Simulation summary

When TaRhGe (tantalum rhodium germanide) (space group F-43m) is calculated with r²SCAN (remark: doubtful), the hole mass (harmonic mean over directions) is 0.580 m_e.
When Cu3In2ScO6 (copper indium scandium oxide) (space group C2/m) is calculated with r²SCAN (remark: doubtful), the hole mass (harmonic mean over directions) is 2.902 m_e.
We ran mBEEF on BeZnTe2 (beryllium zinc telluride) (space group Cm) and found that its hole mass (harmonic mean over directions) is 0.305 m_e.
We ran DFT-LDA on ordered In0.4Ga0.6N (space group Imm2) and found that its hole mass (harmonic mean over directions) is 0.914 m_e.
We ran HSE on Ba2CrNbO6 (space group Fm-3m) (remark: not the ground state) and found that its hole mass (harmonic mean over directions) is 2.897 m_e and its largest spin moment on one atom is 2.604 μB.
We ran r²SCAN on Tl2PtIBr5 (space group I4mm) and found that its hole mass (harmonic mean over directions) is 0.863 m_e.
We ran r2SCAN+D3(BJ)-ATM on Sr3Ca5N4Se (space group Cm) and found that its hole mass (harmonic mean over directions) is 0.660 m_e.
We ran DFT-LDA on Mg3Cd4S5Se2 (space group R3m) and found that its hole mass (harmonic mean over directions) is 0.419 m_e.
We ran r²SCAN on CaHg2Cd2S5 (calcium mercury cadmium sulfide) (space group Imm2) and found that its hole mass (harmonic mean over directions) is 0.924 m_e.
When ordered Lu2Te0.5S2.5 (space group Pm) is calculated with r²SCAN, the hole mass (harmonic mean over directions) is 0.629 m_e, the highest zone-centre vibration of the computed cell is 319.8 cm⁻¹ and the energy of mixing from Lu2Te3 and Lu2S3 in the P21/m structure is 20.08 meV/atom.
We ran MS-B86bl on InGa5Se5S (space group Cm) and found that its hole mass (harmonic mean over directions) is 0.324 m_e.
We ran r2SCAN+rVV10 on LiNi2IO6 (space group R3) (remark: doubtful) and found that its hole mass (harmonic mean over directions) is 3.154 m_e.
We ran r²SCAN on Li2HgGeTe4 (space group I-42m) and found that its hole mass (harmonic mean over directions) is 0.297 m_e.
When Pb3SnTe4 (lead tin telluride) (space group R-3m) is calculated with TASK (remark: doubtful), the hole mass (harmonic mean over directions) is 0.137 m_e.
We ran optB88-vdW on AgZnSH (space group R-3m) and found that its hole mass (harmonic mean over directions) is 0.535 m_e.
When Sr3AsBr3 (space group Pm-3m) is calculated with DFT-LDA, the hole mass (harmonic mean over directions) is 0.340 m_e.
We ran vdW-DF-C09 on Lu2Hf2O5Se2 (space group I4/mmm) and found that its hole mass (harmonic mean over directions) is 0.483 m_e.
We ran BLYP on RbLi2VO4 (rubidium lithium vanadium oxide) (space group I-42m) and found that its hole mass (harmonic mean over directions) is 2.043 m_e.
When MgGeO3 (space group R32) is calculated with DFT-LDA (remark: doubtful), the hole mass (harmonic mean over directions) is 2.443 m_e.
When Pb3Cd2SeTe4 (space group R-3m) is calculated with r²SCAN, the hole mass (harmonic mean over directions) is 0.593 m_e.
We ran BLYP+D3 on Mg2CdZnS4 (space group Cm) and found that its hole mass (harmonic mean over directions) is 0.756 m_e.
When NaTaAs2 (sodium tantalum arsenide) (space group I-42d) is calculated with r²SCAN, the hole mass (harmonic mean over directions) is 0.639 m_e.
We ran N12 on PbCd2Te3 (space group Imm2) (remark: doubtful) and found that its hole mass (harmonic mean over directions) is 0.502 m_e.
We ran optB86b-vdW on Y3O4Br (space group P4/mmm) and found that its hole mass (harmonic mean over directions) is 1.156 m_e.
When Li3BiS4 (space group I-42m) is calculated with PBEsol+D3, the hole mass (harmonic mean over directions) is 0.614 m_e.
We ran r2SCAN+D3(BJ) on KLiTa2O6 (potassium lithium tantalum oxide) (space group Fm-3m) (remark: doubtful) and found that its hole mass (harmonic mean over directions) is 1.541 m_e.
We ran SCAN on MgSbS2Cl (space group C2/m) and found that its hole mass (harmonic mean over directions) is 1.842 m_e.
When Mg3Be2CdTe6 (space group Cm) is calculated with TPSS, the hole mass (harmonic mean over directions) is 0.435 m_e.
We ran GGA-PBEsol on SnGeSi4 (space group Cm) (remark: doubtful: the gap is so narrow that the bands may be inverted) and found that its hole mass (harmonic mean over directions) is 0.159 m_e.
When Au3NbTe4 (gold niobium telluride) (space group P-43m) is calculated with TM, the hole mass (harmonic mean over directions) is 0.290 m_e.
We ran GGA-PBEsol on ordered AlP0.2As0.8 (space group Imm2) and found that its hole mass (harmonic mean over directions) is 0.299 m_e, its shear modulus (Hill average) is 40.73 GPa, its Young's modulus (Hill average) is 103.5 GPa, its Poisson's ratio (Hill average) is 0.270 and its Vickers hardness (empirical estimate) is 6.151 GPa.
We ran r2SCAN+D3(BJ) on NaBaLaCl6 (sodium barium lanthanum chloride) (space group P3) (remark: doubtful) and found that its hole mass (harmonic mean over directions) is 1.141 m_e.